We ran PET-MAD-S 1.6+D3(BJ) (machine-learned potential) on Cu2SrTe2 (I4/mmm, No. 139) (-1.2% [100] uniaxial strain) and found that its average volume per atom is 24 Å3/atom.
When MgCdTe2 (P-4m2) (-1.5% biaxial strain in the (001) plane) is calculated with r2SCAN meta-GGA, the computed minimum direct band gap is 2.006 eV.
When Zn2Ge2Bi3As (C2, No. 5) is calculated with PET-OMAD-S (machine-learned potential), the average volume per atom is 29 Å3/atom.
When Ga2AlAsSe3 (Cm) is calculated with PET-OMAD-S (machine-learned potential), the heat of formation is -0.6 eV atom⁻¹.
When In4AlP4Sb (Imm2) is calculated with DFT-LDA (remark: doubtful: the gap is so narrow that the bands may be inverted), the hole effective mass m_h* harmonically averaged over directions is 0.103 m_e.
When ZnMgSSe (R3m, No. 160) (+3% equibiaxial strain in (10-10)) is calculated with r2SCAN meta-GGA, the min. optical phonon freq. at Γ (imag. as negative) is 41.84 cm⁻¹, the one-third of the trace of the high-frequency dielectric tensor is 4.939 and the static refractive index n(0) averaged over directions is 2.223.
We ran SCAN+rVV10 on HgCd2S2Se (Imm2, No. 44) and found that its hole effective mass m_h* harmonically averaged over directions is 0.178 m_e.
We ran r2SCAN meta-GGA on SnCdAg2STe3 (Cm, No. 8) and found that its average volume per atom is 31 Å3/atom.
We ran DFT (PBEsol) on BaNa4P2 (R-3m, No. 166) and found that its hole effective mass m_h* harmonically averaged over directions is 0.714 m_e, its shear modulus (VRH average) is 19.03 GPa, its Young's modulus (Voigt–Reuss–Hill average) is 47.37 GPa, its elastic modulus C11 is 64.80 GPa and its elastic modulus C12 is 22.81 GPa.
We ran DFT (PBEsol) on Ga3InZn (Cm, No. 8) and found that its bulk elastic modulus is 58 GPa.
When SnRaF6 (R-3, No. 148) (at a pressure of 12 GPa) is calculated with r2SCAN meta-GGA, the length of lattice vector a is 7.103 Å, the lattice parameter c is 7.135 Å, the theoretical density is 7.330 g cm⁻³, the mean nearest-neighbor separation is 2.050 Å, the shortest center-to-vertex distance in the Ra coordination polyhedron is 2.708 Å and the d_max from Ra to its first coordination shell is 2.820 Å.
When Ti4N3 (R-3m) is calculated with HSE06 hybrid DFT, the density of electronic states g(E) within roughly 0.2 eV on either side of the Fermi level is 0.340 states/eV per atom.